DFT results

Within r2SCAN+U, Ac$_4$NiMn$_2$PdO$_{12}$ (space group R$\bar{3}$, #148) is found to have a maximum atomic magnetic moment μ$_{max}$ of 2.95 Bohr magnetons, a magnetisation μ$_{0M}$ of 0.46 T and an E(lowest non-FM order) − E(FM) of 39 meV per magnetic atom.
Within DFT (r2SCAN), Zr2Ta3B14 (space group Amm2) is found to have a formation energy from the elements of -0.62 eV per atom.
Mn$_2$FeNbO$_6$ (space group R3, #146) was studied in r2SCAN+U, where its formation energy from the elements equals -2.32 eV per atom.
Within DFT (r2SCAN), AlVO$_4$ (aluminum vanadate) (space group F$\bar{4}$3m, #216) is found to have a B$_0$ of 104 GPa.
Within DFT (r2SCAN), K$_2$W$_3$Mo$_3$Se$_6$ (space group Pm, #6) is found to have a magnetic moment per atom of 0.00 μB/atom.
alpha-lithium aluminate (space group R$\bar{3}$m, #166) was studied in AFQMC on cohesion (with the RPA's size correction), where its atomisation energy per atom calculated with AFQMC equals 5.70 eV per atom and its relative correlation contribution to the cohesive energy equals 30 %.
Within r2SCAN0, LiBeF$_3$ (lithium trifluoroberyllate) (space group Pnma, #62) is found to have a formation energy from the elements of -3.27 eV per atom. When LiBeF3 (phase not stated) is measured, the formation enthalpy is -394.55 kcal/mol (298 K).
TmMg$_3$ (space group P6$_3$/mmc, #194) was studied in DFT (PBE), where its calculated density equals 4.05 g/cm³, its energy relative to competing phases equals 14 meV atom⁻¹ and its DOS at the Fermi level equals 0.94 per eV per atom.
PmPaO$_4$ (space group I4$_1$/amd, #141) was studied in DFT (r2SCAN), where its calculated density equals 9.05 g/cm³.
Ni$_2$Mn$_3$O$_8$ (space group C2/m, #12) (transition: Curie) was studied in r2SCAN+U fit to orders, where its T$_C$^MFA (total-energy mapping) equals 262 K, its paramagnetic Curie temperature θ$_p$ by total-energy mapping of magnetic orders equals -127 K, its magnon bandwidth W from a fit to the energies of magnetic configurations equals 70 meV and its spin stiffness D (fit to magnetic orderings) equals 235 meV Å².
Ta$_3$Co$_2$B$_3$ (space group Cmcm, #63) was studied in DFT (PBE), where its atomic volume equals 11.1 Å3/atom.
A15 Zr$_3$Au was studied in DFT (PBE), where its B$_0$ equals 119 GPa.
Rb$_2$LiAlF$_6$ (space group Fm$\bar{3}$m, #225) was studied in DFT (r2SCAN), where its calculated density equals 4.02 g/cm³, its energy relative to competing phases equals 20 meV atom⁻¹ and its E$_{coh}$ equals 4.63 eV per atom.
Within DFT (r2SCAN), K$_2$LaNbO$_4$(O$_2$) (space group P$\bar{4}$2$_1$m, #113) is found to have a calculated E$_g$ of 3.99 eV.
Within DFT (PBE), CsKSe (space group R$\bar{3}$m, #166) is found to have a calculated density of 3.08 g/cm³, an energy relative to competing phases of 14 meV atom⁻¹ and an E$_{coh}$ of 2.48 eV per atom.
Within DFT (r2SCAN), UNi$_2$Al$_3$ (space group P6/mmm, #191) is found to have a maximum atomic magnetic moment μ$_{max}$ of 2.18 Bohr magnetons, a magnetisation μ$_{0M}$ of 0.00 T, a magnitude of the spin polarisation of the Fermi-level density of states of 0.0 % and an E(lowest non-FM order) − E(FM) of -77 meV per magnetic atom.